NbRhSi in Pnma by r2SCAN => crystal density 8.47 g/cm^3, energy relative to competing phases -150 meV per atom, E$_{coh}$ per atom 6.45 eV atom⁻¹, density of states at the Fermi level 0.19 per eV per atom
O3 Ti1 Tl2 in Pnma by r2SCAN+rVV10 => pressure derivative of the average refractive index (dn/dP) 44.72 10⁻³ per GPa, stress-optical constant C$_{max}$ 34.96 per TPa, max. AOFM for longitudinal acoustic waves 146.98 10⁻¹⁵ s³/kg, Brillouin figure (n⁷p²/ρv)_max 2254 10⁻⁹ m² s/kg
In2SiF6 in Fm-3m by r2SCAN => total magnetic moment per atom 0.00 Bohr magnetons per atom
CuAl2Ge2As5 in Imm2 by r2SCAN => crystal density 4.73 g/cm^3, energy relative to competing phases 28 meV per atom, E$_{coh}$ per atom 3.58 eV atom⁻¹, density of states at the Fermi level 0.06 per eV per atom
TcO$_3$F (technetium trioxide fluoride) in P$\bar{4}$2$_1$m by r2SCAN+rVV10 with independent particles and HSE06's gap, at long wavelengths => independent-particle birefringence Δn in the long-wavelength limit 0.101, zero-frequency IPA refractive index n(0) 2.25
AcPt2Be2C in I4/mmm by PBEsol => E$_f$ -0.52 eV atom⁻¹
Br1 F3 Sn1 in P4/nmm by r2SCAN => ε$_∞$ (r2SCAN) 2.70
As2 Ba2 Cd1 in Cmc2$_1$, start: r²SCAN by G0W0@r2SCAN => minimum direct band gap E$_g$ (G0W0 on r2SCAN) 1.17 eV, direct QP gap minus fundamental QP gap (G_0W_0 from r2SCAN) 0.00 eV
Sc2HgH2 in I4/mmm by PBEsol => E$_f$ -0.72 eV atom⁻¹
B1 Ga1 S4 Zn1 in I$\bar{4}$, temperature: 300, doping: 19 by a relaxation time of 10 fs in r2SCAN => maximum n-type power factor at 300 K (τ = 10 fs) 3.1 μW/(cm K²), p-type PF_max (300 K, τ = 10 fs) 25.1 μW/(cm K²)
Ag2 Bi1 Te4 Tl3 in C2/m by r2SCAN+rVV10 => crystal density 8.28 g/cm^3
delafossite CuCoO2 in R-3m by Slack's formula on r2SCAN+U's elastic constants => lattice thermal conductivity at 300 K from the Slack model 12.6 W/m-K
NiCr2Se3S in Cm by r2SCAN => E$_f$ -0.73 eV atom⁻¹
H4 Ir1 Li4 in I4/m by r2SCAN+rVV10, for the best-conducting or the mean polarisation => energy of the lowest-lying plasmon mode for the most conducting or the mean polarization 2.75 eV
B2 Ni1 V1 in Pnma by r2SCAN => total magnetic moment per atom 0.00 Bohr magnetons per atom
CsAg2HS2 in P3m1 by r2SCAN => volume 23.6 Å³/atom